- Zr2HfNbO8 [I-42m]: rSCAN (remark: doubtful: it includes the strain energy of another functional's geometry) formation energy referenced to the P-4m2 phases of ZrNbO<sub>4</sub> and ZrHfO<sub>4</sub> 10.45 meV/atom